First-principles data

Within DFT (PBEsol), a W2Mo(10-10) slab (P-3m1, trigonal) (3.9 Å film) is found to have a density of states within about 0.2 eV of the Fermi level of 1.015 states/eV per atom. Within DFT (PBE), the (110) surface of LiMg2Ag (Fm-3m) (11.8 Å film) is found to have a density of states within about 0.2 eV of the Fermi level of 0.482 states/eV per atom. Within DFT (PBEsol), an epsilon-TaN(10-10) slab (P-62m, hexagonal) (6.0 Å film) is found to have a density of states within about 0.2 eV of the Fermi level of 0.543 states/eV per atom. The (110) surface of Au3Cu (P4/mmm) (6.1 Å film) was studied in rev-vdW-DF2, where its density of states within about 0.2 eV of the Fermi level equals 0.362 states/eV per atom. an ordered Zr0.5Ti0.5Si(100) slab (P2_1/m, monoclinic) (15.4 Å film) was studied in DFT (PBEsol), where its density of states within about 0.2 eV of the Fermi level equals 0.523 states/eV per atom. Within r2SCAN meta-GGA, the (110) surface of ThSi2-type BaGe2 (I41/amd) (8.4 Å film) is found to have a density of states within about 0.2 eV of the Fermi level of 0.394 states/eV per atom. Within DFT (PBEsol), a LaTiGe2(001) slab (Cmcm, orthorhombic) (4.1 Å film) is found to have a density of states within about 0.2 eV of the Fermi level of 1.406 states/eV per atom. Within r2SCAN+D3(BJ), a sheet of PdNb2S6 (C2/m) (1 layer) is found to have a density of states within about 0.2 eV of the Fermi level of 0.151 states/eV per atom. a CSi3(11-20) slab (R3m, rhombohedral) (8.2 Å film) was studied in DFT (PBEsol), where its density of states within about 0.2 eV of the Fermi level equals 0.287 states/eV per atom. Within DFT (PBEsol), a TiNiSi-type MnCoSi(010) slab (5.4 Å film) is found to have a density of states within about 0.2 eV of the Fermi level of 0.750 states/eV per atom, a spin polarisation near the Fermi level of -36.82 % and a largest spin moment on one atom of 3.151 μB. a WMoC(100) slab (I-4m2, tetragonal) (4.3 Å film) was studied in DFT (PBE), where its density of states within about 0.2 eV of the Fermi level equals 0.565 states/eV per atom. Within PBE+D3(BJ), a rock-salt LaTe(001) slab (6.4 Å film) is found to have a density of states within about 0.2 eV of the Fermi level of 0.541 states/eV per atom.